formula & symmetry & system & theory & computed energy gap [eV] \\
\hline
SnMo$_3$ & P6$_3$/mmc, no. 194 & (0001) slab, 9.3-Å-thick slab & WC & 0.00 \\
Nb2As3P & Cm & - & HSE06 & 0.00 \\